Calculated properties

Formula & Space group & Case & Theory & Remark & Result \\
\hline
sapphire (alumina) & - & Br substitutional on O, spin magnetic moments of 1 and 0 μB in charge states 0 and -1, respectively & DFT-HSE06 & one charge is never the lowest (negative U); from an extrapolated curve; such barriers missed their lab check, and real ones can be far lower & classical capture barrier from the configuration-coordinate curves (electron capture at charge 0) 0.09 eV; Marcus capture barrier (electron capture at charge 0) 0.10 eV \\
wurtzite gallium nitride & P63mc & Rh in an interstitial position, spin magnetic moments of 1 and 2 μB in charge states +2 and +1, respectively & HISS & such barriers missed their lab check, and real ones can be far lower & classical capture barrier from the configuration-coordinate curves (electron capture at charge +2) 0.57 eV; Marcus capture barrier (electron capture at charge +2) 0.54 eV; Marcus capture barrier (hole capture at charge +1) 0.18 eV \\
beta-silicon nitride & - & Sn substitutional on Si, spin magnetic moments of 1 and 0 μB in charge states -1 and -2, respectively & DD-r2SCAN & one charge is never the lowest (negative U); it has rearranged away from the named sites; one vibration describes it poorly; such barriers missed their lab check, and real ones can be far lower & classical capture barrier from the configuration-coordinate curves (electron capture at charge -1) 0.01 eV \\
monoclinic hafnium oxide & P21/c & P substitutional on O, O site surrounded by 4 Hf atoms averaging 2.20 Å away, m_tot(q = +4) = 1 μB, m_tot(q = +3) = 0 μB & DFT-r2SCAN & it has rearranged away from the named sites; one charge is never the lowest (negative U); the host also self-traps holes; such barriers missed their lab check, and real ones can be far lower & classical capture barrier from the configuration-coordinate curves (hole capture at charge +3) 0.01 eV; Marcus capture barrier (hole capture at charge +3) 0.01 eV \\
α-quartz silica & P3221 & N substitutional on O, spin magnetic moments of 1 and 0 μB in charge states 0 and -1, respectively & DD-r2SCAN & such barriers missed their lab check, and real ones can be far lower & classical capture barrier from the configuration-coordinate curves (electron capture at charge 0) 2.22 eV; Marcus capture barrier (electron capture at charge 0) 2.23 eV \\
zinc-blende Si0.5Ge0.5 & - & pair made of a B substitutional on Ge and a missing Si atom, ordered compound, not a random alloy, M_tot(q = +1) = 0 μB, M_tot(q = 0) = 1 μB & HISS & the carrier changes its orbital on the way; from an extrapolated curve; such barriers missed their lab check, and real ones can be far lower & classical capture barrier from the configuration-coordinate curves (electron capture at charge +1) 1.79 eV \\
4H-silicon carbide & P63mc & pair made of a F substitutional on C and a missing Si atom, at the hexagonal Si site and the quasi-cubic C site, total magnetic moment 2 μB (charge +1) and 1 μB (charge 0), metastable state of charge 0 & DFT-HSE06 & the carrier changes its orbital on the way; from an extrapolated curve; such barriers missed their lab check, and real ones can be far lower & classical capture barrier from the configuration-coordinate curves (electron capture at charge +1) 0.63 eV \\
β-gallium oxide & C2/m & Ni substitutional on Ga, Ga site surrounded by 6 O atoms averaging 2.00 Å away, m_tot(q = +1) = 0 μB, m_tot(q = 0) = 1 μB & HISS & the host also self-traps holes; such barriers missed their lab check, and real ones can be far lower & classical capture barrier from the configuration-coordinate curves (hole capture at charge 0) 0.00 eV; Marcus capture barrier (hole capture at charge 0) 0.00 eV \\
monoclinic zirconia & - & Cr substitutional on Zr, spin magnetic moments of 2 and 3 μB in charge states 0 and -1, respectively & HISS & the host also self-traps holes; such barriers missed their lab check, and real ones can be far lower & classical capture barrier from the configuration-coordinate curves (hole capture at charge -1) 0.08 eV; Marcus capture barrier (hole capture at charge -1) 0.02 eV \\
c-silicon & - & pair made of a Si vacancy and a Si vacancy, spin magnetic moments of 0 and 1 μB in charge states 0 and -1, respectively & DFT-HSE06 & may be a broken-symmetry spin state; the spin is unsure; from an extrapolated curve; such barriers missed their lab check, and real ones can be far lower & classical capture barrier from the configuration-coordinate curves (electron capture at charge 0) 0.08 eV; classical capture barrier from the configuration-coordinate curves (hole capture at charge -1) 0.51 eV \\
diamond-cubic Ge & Fd-3m & O on Ge's site, net spin 0 μB at charge 0 and 1 μB at charge -1 & HISS & it has rearranged away from the named sites; such barriers missed their lab check, and real ones can be far lower & classical capture barrier from the configuration-coordinate curves (electron capture at charge 0) 0.61 eV; Marcus capture barrier (electron capture at charge 0) 0.51 eV; Marcus capture barrier (hole capture at charge -1) 0.20 eV \\